First-principles data

| formula | symmetry | case | functional | remark | electronic DOS in a window of about ±0.2 eV centered on the Fermi energy [states/eV per atom] |
|---|---|---|---|---|---|
| rhombohedral Ge$_3$SeS$_5$ | R3 | lattice fixed to that of Pt$_3$SeS$_5$ | HSE06+D3(BJ) | doubtful: it relaxed to a cell whose proportions differ from the given one's by over 8% | 0.067 |
| trigonal InGaNBi | P3m1 | - | AM05 | - | 0.271 |